Simulation summary

- Sc<sub>6</sub>Te<sub>3</sub>S<sub>2</sub> [C2, no. 5]: r²SCAN compression modulus 66 GPa
- Rb<sub>4</sub>SbAsSn<sub>2</sub>H<sub>2</sub> [Pm, no. 6]: PET-OMat-S (machine-learned potential) compression modulus 15 GPa